Computed values

A (11-21)-oriented surface of TmIr3B2 (thulium iridium boride) (P6/mmm) (outermost layer TmIr2B2, subsurface Ir) was studied in r2SCAN, where its electron work function equals 4.70 eV.
A (100)-oriented surface of Ti6Co7Al16 intermetallic (Fm-3m) (outermost layer 4 Al, subsurface Ti) was studied in r2SCAN, where its electron work function equals 4.25 eV.
Within r2SCAN, the (11-20) surface of Y3PdPt2In3 (P-62m) (ending in half a plane of In over 2 In) is found to have an electron work function of 3.96 eV.
A (10-10)-oriented surface of LuAgPb intermetallic (P-62m) (outermost layer Ag, subsurface LuAgPb) was studied in r2SCAN, where its electron work function equals 4.33 eV.